PBE+D4 predicts that monoclinic GaAlIn3Sb5 in Cm has an alloy formation enthalpy from the Imm2 parent compounds GaAl4Sb5 and GaIn4Sb5 of 2.461 meV per atom.